DFT results

- zirconium dioxide (space group P42/nmc), (100) face, film 5.4 angstroms in thickness: r²SCAN valence band maximum below the vacuum level 5.00 eV
- silver perrhenate scheelite, (001) face, film 14.5 angstroms in thickness: r²SCAN valence band maximum below the vacuum level 7.37 eV
- ordered SnS0.5Se1.5, sheet: HSE03 (remark: doubtful) valence band maximum below the vacuum level 6.60 eV
- TiSnO4 (space group I-4m2), (100) surface, 5.8 Å film: GGA-PBEsol valence band maximum below the vacuum level 6.44 eV
- Cr1 Ge1 Te3, point defect Al_{Cr} in a sheet, x_Al = 25%: PBE+U valence band maximum below the vacuum level 4.96 eV
- ZnSiP2 (space group P3m1), (11-20) surface, 3.8 Å film: GGA-PBE valence band maximum below the vacuum level 5.75 eV
- CdBe4S3Se2 (space group R3m), (11-20) surface, 3.6 Å film: r²SCAN valence band maximum below the vacuum level 6.70 eV
- Ge1 Sc2 Se1 Te3 (space group Imm2), (010) face, film 5.9 angstroms in thickness: GGA-PBE valence band maximum below the vacuum level 4.73 eV